When D023 ZrAl3(114) surface is calculated with RPBE, the O adsorption energy (RPBE) is -1.814 eV.
We ran RPBE on famatinite-type Cu3AsSe4(102) surface and found that its O adsorption energy (RPBE) is 1.70 eV, its DFT-RPBE OH adsorption energy is 0.65 eV and its RPBE-calculated ΔE_ads(O) − ΔE_ads(OH) is 1.05 eV.
We ran RPBE on LaSn2(010) surface (No. 65) and found that its O adsorption energy (RPBE) is -1.337 eV.
When MnCo3B4(012) surface (No. 6) is calculated with RPBE, the O adsorption energy (RPBE) is -0.662 eV.
When ScNi5(0001) surface (No. 191) (slab: large) is calculated with RPBE, the O adsorption energy (RPBE) is -0.847 eV.
We ran RPBE on MoAlB MAB phase(010) surface and found that its O adsorption energy (RPBE) is -1.40 eV.
When Ta2GeC(10-10) surface (No. 194) (slab: large) is calculated with RPBE, the O adsorption energy (RPBE) is -0.927 eV.
When Er3Mn2Co7(0001) surface (No. 166) is calculated with RPBE, the O adsorption energy (RPBE) is -1.32 eV, the C adsorption energy (RPBE) is 0.89 eV and the RPBE adsorption energy difference E_ads(C) − E_ads(O) is 2.209 eV.
When Mn2GaC MAX phase(10-10) surface is calculated with RPBE, the O adsorption energy (RPBE) is -0.242 eV.
We ran RPBE on FeB-type MnB(210) surface and found that its O adsorption energy (RPBE) is -0.779 eV.
When the (001) surface of ZrNbB2 (Amm2) is calculated with RPBE, the O adsorption energy (RPBE) is -1.884 eV.
We ran RPBE on the (11-20) surface of Ti2Ge (P63/mmc) (slab: large) and found that its O adsorption energy (RPBE) is -2.745 eV.